Computed values

Cl⁻-mediated splitting of Ti(OH)₃-OTi(OH)₃ (TiO₂ model cluster) at its Ti–O bond under aqueous conditions, 3 additional explicit waters, etchant concentration 1 mol/L, via initial coordination of the entering group to the metal by PBE0-D3(BJ)/SMD//B3LYP-D4 (remark: this method missed its lab check; the change with temperature is unreliable; the metal has fewer neighbors than in many solids, so may react far more easily than its film; the metal may hold too few waters; ωB97M-V's barriers on metals are below measured ones; forms with a further bridge, which can be much lower, were left out) → log10 of the Eyring rate per bond in s⁻¹ (80 °C, 1 mol/L of etchant) 3.0
aqueous-phase hydrolysis of the Si-N linkage by water in the Si(OH)₃-NHBH₂ cluster representing SiBN, pure water, 3 explicit water molecules added, via the associative pathway by DLPNO-CCSD(T)/CBS//B3LYP-D4 plus ωB97M-V/SMD solvation (remark: this method missed its lab check; the change with temperature is unreliable; ωB97M-V's Si-N barriers are far below those from measured etch rates) → log10 of the Eyring rate per bond in s⁻¹ (80 °C, in pure water) -6.2, log10 of the Eyring rate per bond in s⁻¹ (160 °C, in pure water) -4.3
Si–O bond scission in aqueous SiF₃-OSi(OH)₂F, a molecular model of SiO₂, by H2O with the aid of H₃PO₄, 3 extra explicit H2O, [etchant] = 1 M, associative pathway by LC-ωPBE-D3(BJ)/SMD//B3LYP-D4 (remark: this method missed its lab check; the change with temperature is unreliable; rough, as its top isn't a saddle) → log10 of the Eyring rate per bond in s⁻¹ (80 °C, 1 mol/L of etchant) 5.2, log10 of the Eyring rate per bond in s⁻¹ (160 °C, 1 mol/L of etchant) 4.5
the aqueous oxidation of the Si-Si bond of Si(SiH3)(OH)2-SiH3 (a cluster model of silicon) by H2O2 with H3O⁺, 3 further explicit waters, etchant at 1 mol/L, its parts already together, multistep oxidation by ωB97M-V/C-PCM//B3LYP-D4 (remark: this method missed its lab check; the change with temperature is unreliable) → log10 of the Eyring rate per bond in s⁻¹ (80 °C, 1 mol/L of preassociated etchant) -2.0
Si nitride Si-N bond cleavage by F⁻ (Si(NHSiH₃)₂(NH₂)-NH₂ cluster, water as solvent), 3 extra explicit H2O, [etchant] = 1 M, associative pathway by ωB97M-V/C-PCM//B3LYP-D4 (remark: this method missed its lab check; the change with temperature is unreliable; ωB97M-V's Si-N barriers are far below those from measured etch rates) → log10 of the Eyring rate per bond in s⁻¹ (80 °C, 1 mol/L of etchant) 2.6
the aqueous cleavage of the Si-O bond of Si(OH)F2-OSiH3 (a cluster model of SiO2) by HF2⁻, no further explicit waters, etchant at 1 mol/L, associative path by PBE0-D3(BJ)/SMD//B3LYP-D4 (remark: this method missed its lab check; the change with temperature is unreliable; with so few waters the separated reactants lie too high, so the etchant seems too reactive) → log10 of the Eyring rate per bond in s⁻¹ (80 °C, 1 mol/L of etchant) 6.2
F⁻-mediated splitting of SiH(GeH₃)(OH)-GeH₃ (SiGe model cluster) at its Si–Ge bond under aqueous conditions, 3 extra explicit H2O, [etchant] = 1 M, associative pathway by r2SCAN-D4/SMD//B3LYP-D4 (remark: this method missed its lab check; the change with temperature is unreliable; ωB97M-V's barriers for Ge and SiGe are far above those from measured etch rates) → log10 of the Eyring rate per bond in s⁻¹ (80 °C, 1 mol/L of etchant) 5.9
Ge-O bond breaking by HF(aq) in GeO₂ modeled as a GeCl₃-OGeH₃ cluster, 3 extra explicit H2O, [etchant] = 1 M, associative pathway by r2SCAN-D4/SMD//B3LYP-D4 (remark: this method missed its lab check; the change with temperature is unreliable) → log10 of the Eyring rate per bond in s⁻¹ (80 °C, 1 mol/L of etchant) 5.9
the aqueous cleavage of the Al-O bond of Al(OH)2(H2O)-OSi(OH)3 (a cluster model of a silicate of Al) by H2O2 (keeping its O-O bond), 3 further explicit waters, etchant at 1 mol/L, a path on which the metal first binds the new group by LC-ωPBE-D3(BJ)/SMD//B3LYP-D4 (remark: this method missed its lab check; the change with temperature is unreliable; the metal has fewer neighbors than in many solids, so may react far more easily than its film; the metal may hold too few waters; ωB97M-V's barriers on metals are below measured ones; forms with a further bridge, which can be much lower, were left out) → log10 of the Eyring rate per bond in s⁻¹ (80 °C, 1 mol/L of etchant) 2.8
Si nitride Si-N bond cleavage by F⁻ (Si(NH₂)₃-NHSiF₃ cluster, water as solvent), 3 extra explicit H2O, [etchant] = 1 M, associative pathway by r2SCAN-D4/SMD//B3LYP-D4 (remark: this method missed its lab check; the change with temperature is unreliable; ωB97M-V's Si-N barriers are far below those from measured etch rates) → log10 of the Eyring rate per bond in s⁻¹ (80 °C, 1 mol/L of etchant) 0.8
Si-Si cleavage reaction between F⁻(aq) and the Si(OH)₃-SiH₃ cluster model of silicon, no further explicit waters, etchant at 1 mol/L, associative path by ωB97M-V/C-PCM//B3LYP-D4 (remark: this method missed its lab check; the change with temperature is unreliable; with so few waters the separated reactants lie too high, so the etchant seems too reactive) → log10 of the Eyring rate per bond in s⁻¹ (80 °C, 1 mol/L of etchant) 10.0
the aqueous cleavage of the Si-Ge bond of Si(GeH3)3-GeH3 (a cluster model of SiGe) by F⁻, 3 further explicit waters, etchant at 1 mol/L, associative path by LC-ωPBE-D3(BJ)/SMD//B3LYP-D4 (remark: this method missed its lab check; the change with temperature is unreliable; ωB97M-V's barriers for Ge and SiGe are far above those from measured etch rates) → log10 of the Eyring rate per bond in s⁻¹ (80 °C, 1 mol/L of etchant) -7.2
Si-N bond breaking by HF(aq) in SiCN modeled as a Si(NH₂)₃-NHCH₃ cluster, 3 extra explicit H2O, [etchant] = 1 M, associative pathway by LC-ωPBE-D3(BJ)/SMD//B3LYP-D4 (remark: this method missed its lab check; the change with temperature is unreliable; ωB97M-V's Si-N barriers are far below those from measured etch rates) → log10 of the Eyring rate per bond in s⁻¹ (80 °C, 1 mol/L of etchant) 8.3
aqueous cleavage of the Si-H bond of Si(OSiH3)3-H (a cluster model of silicon's native oxide) by water (helped by H3PO4), 3 extra explicit H2O, [etchant] = 1 M, associative pathway by PBE0-D3(BJ)/SMD//B3LYP-D4 (remark: this method missed its lab check; the change with temperature is unreliable) → log10 of the Eyring rate per bond in s⁻¹ (80 °C, 1 mol/L of etchant) -4.2, log10 of the Eyring rate per bond in s⁻¹ (160 °C, 1 mol/L of etchant) -3.1
the aqueous cleavage of the Si-Si bond of SiH(OSiH3)2-SiH3 (a cluster model of silicon's native oxide) by OH⁻, 3 further explicit waters, etchant at 1 mol/L, associative path by ωB97M-V/C-PCM//B3LYP-D4 (remark: this method missed its lab check; the change with temperature is unreliable; rough, as its top isn't a saddle) → log10 of the Eyring rate per bond in s⁻¹ (80 °C, 1 mol/L of etchant) 4.4
the aqueous oxidation of the Si-Si bond of SiHF-Si on an edge of a ten-atom cage cut from silicon and capped with H, as on a (100) face (a cluster model of silicon) by H2O2, 3 further explicit waters, etchant at 1 mol/L, multistep oxidation by r2SCAN-D4/SMD//B3LYP-D4 (remark: this method missed its lab check; the change with temperature is unreliable) → log10 of the Eyring rate per bond in s⁻¹ (80 °C, 1 mol/L of etchant) 5.0
the aqueous cleavage of the Si-O bond of Si(OH)3-OSi(OH)3 (a cluster model of SiO2) by HF, 3 further explicit waters, etchant at 1 mol/L, associative path by PBE0-D3(BJ)/SMD//B3LYP-D4 (remark: this method missed its lab check; the change with temperature is unreliable) → log10 of the Eyring rate per bond in s⁻¹ (80 °C, 1 mol/L of etchant) 3.0
aqueous cleavage of the Si-H bond of Si(OSiH3)3-H (a cluster model of silicon's native oxide) by two HF, 3 more waters included explicitly, 1 mol dm⁻³ etchant with its components already associated, proceeds associatively by r2SCAN-D4/SMD//B3LYP-D4 (remark: this method missed its lab check; the change with temperature is unreliable) → log10 of the Eyring rate per bond in s⁻¹ (80 °C, 1 mol/L of preassociated etchant) 0.1
the aqueous cleavage of the Si-N bond of Si(NH2)2(OH)-N(SiH3)2 (a cluster model of silicon nitride) by water, 3 further explicit waters, in pure water, associative path by DLPNO-CCSD(T)/CBS//B3LYP-D4 plus ωB97M-V/SMD solvation (remark: this method missed its lab check; the change with temperature is unreliable; probably overstates the barrier, as another protonated group would leave first; ωB97M-V's Si-N barriers are far below those from measured etch rates) → log10 of the Eyring rate per bond in s⁻¹ (80 °C, in pure water) 0.5, log10 of the Eyring rate per bond in s⁻¹ (160 °C, in pure water) 1.4
aqueous-phase hydrolysis of the Si-O linkage by water in the Si(OH)₃-OSi(OH)₃ cluster representing SiO₂, pure water, 3 explicit water molecules added, via the associative pathway by ωB97M-V/C-PCM//B3LYP-D4 (remark: this method missed its lab check; the change with temperature is unreliable) → log10 of the Eyring rate per bond in s⁻¹ (80 °C, in pure water) -1.3, log10 of the Eyring rate per bond in s⁻¹ (160 °C, in pure water) -0.6
the aqueous oxidation of the Si-Si bond of Si(SiH3)2(OH)-SiH3 (a cluster model of silicon) by H2O2, 3 further explicit waters, etchant at 1 mol/L, multistep oxidation by r2SCAN-D4/SMD//B3LYP-D4 (remark: this method missed its lab check; the change with temperature is unreliable) → log10 of the Eyring rate per bond in s⁻¹ (80 °C, 1 mol/L of etchant) 1.3
oxidation of the germanium model compound GeH₂(GeH₃)–GeH₃ at its Ge–Ge bond by the HO₂⁻ anion in water, single-step oxidation in 1 M etchant, 3 extra water molecules treated explicitly by DLPNO-CCSD(T)/CBS//B3LYP-D4 plus ωB97M-V/SMD solvation (remark: this method missed its lab check; the change with temperature is unreliable; ωB97M-V's barriers for Ge and SiGe are far above those from measured etch rates) → log10 of the Eyring rate per bond in s⁻¹ (80 °C, 1 mol/L of etchant) -5.4
Si-Ge bond breaking by OH⁻(aq) in SiGe modeled as a Si(GeH₃)(OH)₂-GeH₃ cluster, 3 extra explicit H2O, [etchant] = 1 M, associative pathway by PBE0-D3(BJ)/SMD//B3LYP-D4 (remark: this method missed its lab check; the change with temperature is unreliable; ωB97M-V's barriers for Ge and SiGe are far above those from measured etch rates) → log10 of the Eyring rate per bond in s⁻¹ (80 °C, 1 mol/L of etchant) 4.4
Si-O bond breaking by H₂PO₄⁻(aq) in SiO₂ modeled as a Si(OH)F₂-OSiH₃ cluster, 3 extra explicit H2O, [etchant] = 1 M, associative pathway by PBE0-D3(BJ)/SMD//B3LYP-D4 (remark: this method missed its lab check; the change with temperature is unreliable) → log10 of the Eyring rate per bond in s⁻¹ (80 °C, 1 mol/L of etchant) 6.6, log10 of the Eyring rate per bond in s⁻¹ (160 °C, 1 mol/L of etchant) 6.0
H₂PO₄⁻-assisted reaction SiF₃-OSiH₃ + H2O (aq, Si-O cleavage, SiO₂ cluster model), 3 extra explicit H2O, [etchant] = 1 M, associative pathway by LC-ωPBE-D3(BJ)/SMD//B3LYP-D4 (remark: this method missed its lab check; the change with temperature is unreliable) → log10 of the Eyring rate per bond in s⁻¹ (80 °C, 1 mol/L of etchant) 4.8, log10 of the Eyring rate per bond in s⁻¹ (160 °C, 1 mol/L of etchant) 5.8
aqueous cleavage of the Si-N bond of Si(NH2)2(OH)-NHSiH3 (a cluster model of silicon nitride) by acetic acid, 3 extra explicit H2O, [etchant] = 1 M, associative pathway by ωB97M-V/C-PCM//B3LYP-D4 (remark: this method missed its lab check; the change with temperature is unreliable; probably overstates the barrier, as another protonated group would leave first; ωB97M-V's Si-N barriers are far below those from measured etch rates) → log10 of the Eyring rate per bond in s⁻¹ (80 °C, 1 mol/L of etchant) 3.4
aqueous-phase hydrolysis of the Ge-Te linkage by H₃O⁺ in the GeH₂(OH)-TeGeH₃ cluster representing GeTe, direct mechanism with no adduct intermediate, 3 additional explicit waters, etchant concentration 1 mol/L by LC-ωPBE-D3(BJ)/SMD//B3LYP-D4 (remark: this method missed its lab check; the change with temperature is unreliable; probably too high, as the hydronium must stay beside the bond) → log10 of the Eyring rate per bond in s⁻¹ (80 °C, 1 mol/L of etchant) -4.1, log10 of the Eyring rate per bond in s⁻¹ (160 °C, 1 mol/L of etchant) -2.9
rupture of the Si–N linkage of Si(NH₂)F₂–NHSiH₃ (a molecular model of silicon nitride) by HF and H₃O⁺ acting together in water, 3 more waters included explicitly, 1 mol dm⁻³ etchant with its components already associated, proceeds associatively by PBE0-D3(BJ)/SMD//B3LYP-D4 (remark: this method missed its lab check; the change with temperature is unreliable; probably overstates the barrier, as another protonated group would leave first; ωB97M-V's Si-N barriers are far below those from measured etch rates) → log10 of the Eyring rate per bond in s⁻¹ (80 °C, 1 mol/L of preassociated etchant) 5.8
Si-O bond breaking by HF(aq) in SiO₂ modeled as a Si(OSiH₃)₂(OH)-OSiH₃ cluster, 3 extra explicit H2O, [etchant] = 1 M, associative pathway by LC-ωPBE-D3(BJ)/SMD//B3LYP-D4 (remark: this method missed its lab check; the change with temperature is unreliable) → log10 of the Eyring rate per bond in s⁻¹ (80 °C, 1 mol/L of etchant) 1.9
oxidation of the germanium model compound GeH₂(GeH₃)–GeH₃ at its Ge–Ge bond by the ClO⁻ anion in water, single-step oxidation in 1 M etchant, 3 extra water molecules treated explicitly by r2SCAN-D4/SMD//B3LYP-D4 (remark: this method missed its lab check; the change with temperature is unreliable; ωB97M-V's barriers for Ge and SiGe are far above those from measured etch rates) → log10 of the Eyring rate per bond in s⁻¹ (80 °C, 1 mol/L of etchant) -1.0
Si-N cleavage reaction in the SiN_x wet etch by aqueous HF (model cluster Si(OH)₃-NHSiH₃), 3 extra explicit H2O, [etchant] = 1 M, associative pathway by r2SCAN-D4/SMD//B3LYP-D4 (remark: this method missed its lab check; the change with temperature is unreliable; ωB97M-V's Si-N barriers are far below those from measured etch rates) → log10 of the Eyring rate per bond in s⁻¹ (80 °C, 1 mol/L of etchant) 5.4
wet-etch step in which aqueous HF₂⁻ cleaves the SiC or SiCO model cluster Si(OH)₃-CH₂SiH₃ at the Si-C bond, 3 extra explicit H2O, [etchant] = 1 M, associative pathway by LC-ωPBE-D3(BJ)/SMD//B3LYP-D4 (remark: this method missed its lab check; the change with temperature is unreliable) → log10 of the Eyring rate per bond in s⁻¹ (80 °C, 1 mol/L of etchant) -12.5